When MgHfZn2 (R-3m, rhombohedral) is calculated with DFT-r2SCAN, the theoretical band gap is 0.0 eV.
When La2NiSnS6 (P2_1/c, monoclinic) is calculated with r2SCAN+rVV10, the theoretical band gap is 1.2 eV.
When Mg6CoO8 (Fm-3m) is calculated with r2SCAN+U, the theoretical band gap is 2.2 eV.
We ran DFT-HSE06 on Al2V2S5 (R-3m, rhombohedral) and found that its theoretical band gap is 1.5 eV.
We ran DFT-HSE06 on CuFeO(AsO4) (Pnma, orthorhombic) and found that its theoretical band gap is 3.7 eV.
We ran DFT-r2SCAN on iron mononitride (F-43m, cubic) and found that its theoretical band gap is 0.1 eV.
We ran DFT-r2SCAN on Ba2TiSiP4 (F222, orthorhombic) and found that its theoretical band gap is 0.1 eV.
We ran DD-r2SCANH on magnesium aluminium oxide (Cmmm, orthorhombic) and found that its theoretical band gap is 7.8 eV.